Simulation summary

CuNi2Sb, (110) slab, about 10 Å thick by GGA-PBEsol → theoretical band-gap energy 0.00 eV
K2OsBr6 in C2/m, (110) surface, 17.6 Å film by r²SCAN → ionisation energy 5.44 eV